DFT results

Compound & Case & Method & Result \\
\hline
gaseous SiCl2(PH3) & name: dichloro(phosphine)silicon & ωB97M-V//ωB97X-D3(BJ) & energy change of the cation on relaxation from the neutral geometry -0.73 eV \\
gaseous IF2⁻ & singlet, anion of: iodine difluoride & ωB97X-D3(BJ) & central atom–ligand distance d(I–F) 2.085 Å; θ(F–I–F) 180 degrees \\